DFT results

compound; symmetry; system; functional; CBM depth below vacuum [eV]
rhombohedral NaCrSe2 (11-20) surface; R3m, #160; 9.3 Å thick film; DFT-r2SCAN; 4.2